First-principles data

ordered Sn0.5Ge0.5Se0.25Te0.75 in #6 (+1% biaxial strain parallel to (001)) was studied in r2SCAN+rVV10, where its cell volume per atom equals 29.6 Å3/atom. As measured, unstrained C (diamond, Fd-3m) has an electron mass of 0.386 m_e (single crystal, conductivity, time-resolved cyclotron resonance). Within PBE, diamond (C) (-0.5% biaxial strain parallel to (001)) is found to have an effective mass of electrons of 0.40 m0.